Crystal	Space group	System	Theory	Remark	Result
CsSb(PO$_{4}$)$_{2}$	P-3, No. 147	germanium replacing antimony	r²SCAN with HSE06 band edges	further charges may be stable	zero-phonon energy for electron capture at a centre of charge 0 3.12 eV; Franck–Condon relaxation energy on electron trapping by the 0 charge state 1.33 eV; average phonon energy for electron capture in charge state 0 84 meV; classical ΔE$_{b}$ for nonradiative electron capture at charge 0 0.60 eV; PL peak position for radiative electron capture by the 0 charge state 1.79 eV; emission linewidth at 300 K for electron capture by the 0 charge state 0.82 eV
La3CuO2S3	Pnma	interstitial H	r²SCAN with HSE06 band edges	-	transition level (+/-) above E$_{v}$ 1.18 eV; transition level (+/-) below E$_{c}$ 0.65 eV
Ge0.622Cd0.378Te	R3m	random alloy	r²SCAN+rVV10	-	enthalpy of mixing 4.6 meV/atom; regular solution parameter Ω 0.039 eV per shared site; density 6.56 g/cm^3; relative excess volume V^E/V$_{Vegard}$ -0.3 %
manganese(100) surface	P4$_{1}$32, No. 213	top layer 2 Mn, then Mn	r²SCAN	-	surface energy γ 1.89 J m⁻²